First-principles data

Sc4Ag2HgAl (C2/m) by HSE12 -> calculated electronic band gap 0.00 eV
Mg2Cd6TeSSe6 (P1) by r2SCAN -> enthalpy of formation -0.90 eV/atom
Al1 Cd1 S1 Sb1 (11-20) (R3m), slab thickness = 4.3 Å by PBEsol -> E_surf 0.40 J/m2
Ga1 Sb2 Ti5 (101) (I4/mcm), slab thickness = 9.2 Å by PBEsol -> E_surf 1.77 J/m2
I6 In1 Na2 Y1 (R3), neutral Na monovacancy (site 1 of 2), 30-atom supercell, elemental reference states by HSE06 -> energy of formation 2.98 eV
Ca3 Cu1 In3 Si2 (P31m), neutral O interstitial defect, supercell of 27 atoms by PBEsol -> electronic density of states near the Fermi level (within about 0.4 eV) 0.293 states/eV per atom
C1 Ge3 Si2 (P3m1) by mTASK -> electronic density of states near the Fermi level (within about 0.4 eV) 0.059 states/eV per atom
Cu1 La2 Ni1 Pd1 (010) (P2_1/m), slab thickness = 6.2 Å by HSE06 (remark: doubtful: it includes the strain energy of another functional's geometry) -> E_surf 1.04 J/m2
rhombohedral LaFeO3 (R-3c), Ca replacing La, 12.5% Ca-doped by r2SCAN -> length of lattice vector a 5.571 Å, lattice parameter c 13.38 Å, ⟨d⟩ from the doped site to its 9 NNs 2.675 Å, lattice volume change on a per-atom basis -1.808 %
SrCaInN (Cmcm) by PET-MAD-S 1.6 (machine-learned potential) -> enthalpy of formation -0.78 eV/atom
As4 Ga2 In3 P1 (Cm) by PBEsol (remark: without LO-TO splitting) -> highest Γ-point phonon frequency 336 cm⁻¹
Ca1 H6 Ru1 Sr1 (F-43m) by LDA -> average volume per atom 10.6 Å^3/atom